DFT results

We ran HSE06 ΔSCF on r2SCAN+rVV10 geometries on an N atom (bonded to 2 C and Si, and to Hf of the surface; one of 2 alike) of intact adsorbed SiMe2(NMe2)2 on am-HfO2 with a surface F concentration of 6.7 at./nm² (coverage 0.84 per nm²) (remark: its lab check passed, but had no case like this; one small patch, and a learned potential made the glass; the surface is metastable, as it has a lower form) and found that its BE(N 1s) relative to E_vac of the surface prior to adsorption (single-line experimental calibration) is 405.33 eV.
When an N atom (in C6H18N3Zr; bonded to 2 C and Zr, and to Ti of the surface; one of 2 alike) of the adsorbed product of the step O-H* + Zr(NMe2)4 → O-Zr(NMe2)3* + HNMe2 on hydroxylated anatase TiO2(001), with 4.7 terminal OH per nm² (coverage 0.78 per nm²) is calculated with PBEsol ΔSCF on r2SCAN+rVV10 geometries (remark: its lab check passed, but had no case like this; the real surface's full reconstruction is left out; the product may have lower forms), the BE(N 1s) relative to E_vac of the surface prior to adsorption (single-line experimental calibration) is 403.55 eV.
When an N atom (bonded to 2 H and N, and to Zr of the surface; donating an H bond to O) of intact adsorbed N2H4 on bare m-ZrO2(-111) surface (coverage 0.75 per nm²) is calculated with HSE06 ΔSCF on r2SCAN+rVV10 geometries (remark: its lab check passed, but had no case like this), the BE(N 1s) relative to E_vac of the surface prior to adsorption (single-line experimental calibration) is 406.36 eV.
We ran r2SCAN ΔSCF on r2SCAN+rVV10 geometries on an N atom (in H8NSi3; bonded to 3 Si, and to Zn of the surface) of reacted trisilylamine (split into H8NSi3 (on O and Zn) and H (on Zn)) on ZnO(0001) (wurtzite, hydroxylated, 5.6 bridging OH/nm²) (coverage 0.92 per nm²) (remark: its lab check passed, but had no case like this; the slab has an unscreened polarization field; the slab's own field lowers the top's lines by roughly 0.2 eV against the substrate's; other products may be lower) and found that its BE(N 1s) relative to E_vac of the surface prior to adsorption (single-line experimental calibration) is 401.19 eV.
When an N atom (in a molecule with no bond to the surface; bonded to C and Mo; one of 2 alike) of intact adsorbed Mo(NtBu)2(NMe2)2 on α-cristobalite SiO2(101) with 2.4 OSiMe3 and 2.4 OH per nm² (coverage 0.61 per nm²) is calculated with r2SCAN ΔSCF on r2SCAN+rVV10 geometries (remark: its lab check passed, but had no case like this; one of several forms of this termination), the BE(N 1s) relative to E_vac of the surface prior to adsorption (single-line experimental calibration) is 401.31 eV.
When an N atom (bonded to 2 C and Si) of intact adsorbed (di-sec-butylamino)silane on bare Cu(111) (coverage 1.14 per nm²) is calculated with PBEsol ΔSCF on r2SCAN+rVV10 geometries (remark: its lab check passed, but had no case like this), the N 1s binding energy (referenced to the Fermi level, calibrated to one measured line) is 398.24 eV.
We ran HSE06 ΔSCF on r2SCAN+rVV10 geometries on a surface N atom (bonded to N and 4 Al; 0.9 Å below the adsorbate-free surface's top heavy atom) beside reacted F2 (split into 2 × F (on Al)) on clean AlN(10-10) (coverage 1.08 per nm²) (remark: its lab check passed, but had no case like this; other products may be lower) and found that its BE(N 1s) relative to E_vac of the surface prior to adsorption (single-line experimental calibration) is 401.98 eV and its N 1s core-level shift with respect to the substrate line is 0.86 eV.
We ran PBEsol ΔSCF on r2SCAN+rVV10 geometries on a surface N atom (bonded to 2 Si, and to Al of the adsorbate; level with the adsorbate-free surface's top heavy atom; one of 2 alike) beside reacted AlCl3 (split into AlCl (on N) and 2 × Cl (on Si)) on clean β-Si3N4(10-10) surface (coverage 0.76 per nm²) (remark: its lab check passed, but had no case like this; other products may be lower) and found that its BE(N 1s) relative to E_vac of the surface prior to adsorption (single-line experimental calibration) is 402.80 eV and its N 1s core-level shift with respect to the substrate line is -0.86 eV.
When an N atom (in C4H12N2Sn; bonded to 2 C and Sn; one of 2 alike) of the adsorbed product of the step O-H* + O-Sn(NMe2)3* → (O)2Sn(NMe2)2* + HNMe2 (earlier: Sn(NMe2)4 binds at O-H and loses NMe2 as HNMe2) on OH-covered β-Ga2O3(010) (terminal hydroxyl density 5.8 nm⁻², bridging hydroxyl density 5.8 nm⁻²) (coverage 0.73 per nm²) is calculated with HSE06 ΔSCF on r2SCAN+rVV10 geometries (remark: its lab check passed, but had no case like this; the product may have lower forms), the BE(N 1s) relative to E_vac of the surface prior to adsorption (single-line experimental calibration) is 402.43 eV.
When an N atom (in C6H18N3Ta; bonded to 2 C and Ta; N-C 1.44 Å, N-Ta 2.08 Å; one of 2 alike) of the adsorbed product of the step O-H* + O-Ta(NMe2)4* → (O)2Ta(NMe2)3* + HNMe2 (earlier: Ta(NMe2)5 binds at O-H and loses NMe2 as HNMe2) on hydroxylated (0001) surface of hexagonal La2O3 with 10.0 OH groups per nm² (coverage 0.83 per nm²) is calculated with r2SCAN ΔSCF on r2SCAN+rVV10 geometries (remark: its lab check passed, but had no case like this; one of several forms of this termination; the surface is metastable, as it has a lower form; the product may have lower forms; a little less sure, as it converged slowly), the BE(N 1s) relative to E_vac of the surface prior to adsorption (single-line experimental calibration) is 400.75 eV.
When an N atom (bonded to 3 C and Al) of intact adsorbed AlH3(NMe3) on hydroxylated alpha-phase Al2O3 (0001) with 15.3 × 10¹⁴ bridging OH groups per cm² (coverage 0.73 per nm²) is calculated with r2SCAN ΔSCF on r2SCAN+rVV10 geometries (remark: its lab check passed, but had no case like this), the BE(N 1s) relative to E_vac of the surface prior to adsorption (single-line experimental calibration) is 404.92 eV.
We ran r2SCAN ΔSCF on HSE06 geometries on an added N atom (bonded to 1 N at 1.35 Å, 1 Al at 2.01 Å, 1 Zn at 2.03 Å and 1 In at 2.18 Å; 0.1 Å into the amorphous InGaZnO4 from the interface) at an O vacancy with 2 N in place of 2 O beside it (charge +3; spin moment 1 μB; 0.5 Å into the amorphous Al2O3 from the interface) in a stack of bilayer of a-Al2O3 on top of a-InGaZnO4 (remark: atoms' shifts narrowly missed their lab check; one small model of the interface; the mean of any spin-split line; includes a wider rearrangement of the stack; an unsure alignment; atoms move off their sites) and found that its N 1s core-electron binding energy (CEBE) relative to E_v of amorphous InGaZnO4, after one-point calibration to experiment is 396.97 eV.